Calculated properties

regular As-As bond with added 2 H near the interface of Al2O3 on As-terminated In0.5Ga0.5As(001), 1.2 Å deep in In0.5Ga0.5As, interface 1, top As-terminated In0.5Ga0.5As(001)/Al2O3 interface by HISS (remark: one site in one model; one charge is only metastable; includes a wider rearrangement of the stack; the same calculation in HSE06 missed its lab check) => ε(+2/+1) − E_VBM, In0.5Ga0.5As 0.98 eV